Computed values

1. triclinic C30H32N2O2S2Si2 (space group P-1): r2SCAN+rVV10 enthalpy of formation -0.1 eV/atom